Computed values

low-density non-crystalline InGaZnO4 (mass density 5.53 g/cm³), In atom (with a share of the trapped electrons; neighbours O at 2.22, 2.23 and 2.26 Å; H at 1.82 Å; nearest metal In at 2.84 Å; 1.82 Å from the defect) at an O vacancy holding one H (charge -1; as H on metal; the missing O was bonded to 4 In; nearest metals In at 1.9 Å, In at 2.0 Å, In at 2.5 Å, In at 2.7 Å and Ga at 3.6 Å) by HSE06 ΔSCF on r²SCAN geometries (remark: not checked against measurements; a learned potential made the glass; metals trap two of the electrons, and in HSE06 such forms are almost never as stable as charge +1; includes a lasting rearrangement of the glass; without the cell's charged background, about 0.2 eV higher per unit of positive charge) => XPS chemical shift ΔEb of the In 3d level relative to its mean in the defect-free film -0.28 eV